Calculations on tetragonal BaMn₂SnO₆ in P4/mmm (at 6 GPa) with DFT (LDA) yield a magnetic moment of 0.6 μB/atom.
Calculations on trigonal YScAlN₃ in P3m1 (+1.2% uniaxial strain along [1-100]) with DFT (LDA) yield a lowest optical phonon at the zone centre (negative if imaginary) of 147.6 cm⁻¹.
Calculations on orthorhombic MnFePtPd in Pmmm with DFT (PBE) (remark: not the ground state) yield a density of states within about 0.2 eV of the Fermi level of 1.042 states/eV per atom, a spin polarisation near the Fermi level of -59.35 % and a largest spin moment on one atom of 3.685 μB.
Calculations on YInN2 in P4/nmm with DFT (r2SCAN) yield a hole mass (harmonic mean over directions) of 0.720 m_e.
Calculations on tetragonal vanadyl molybdate in P4/n with DFT (r2SCAN) yield a magnetic moment of 0.1 μB/atom.
Calculations on rhombohedral Ag₃CuCl₂Br₂ in R-3m with GFN1-xTB (tight binding) yield an elastic constant C33 of 82.38 GPa and an elastic constant C44 of 19.51 GPa.
Calculations on monoclinic Cd₄S₃Te in Cm (at 4 GPa) with PET-OMat-S+D3(BJ) (machine-learned potential) yield a volume of 25 Å³/atom.
With DFT (LDA), we obtain for tetragonal TaVSe₅ in I4mm a density of states within about 0.2 eV of the Fermi level of 0.709 states/eV per atom and a largest spin moment on one atom of 0.000 μB.
With DFT (r2SCAN), we obtain for glaserite-type K₃YV₂O₈ a magnetic moment of 0.0 μB/atom.
With rVV10, we obtain for monoclinic iron phosphorus trisulfide in C2/m a lowest optical phonon at the zone centre (negative if imaginary) of -35.27 cm⁻¹.
With DFT (PBEsol), we obtain for tetragonal Cd₅S₄Te in I-4m2 (remark: doubtful) a hole mass (harmonic mean over directions) of 0.555 m_e.
Calculations on tetragonal SrMgTi₂O₆ in P4mm with DFT (PBEsol) (remark: doubtful) yield a hole mass (harmonic mean over directions) of 1.583 m_e.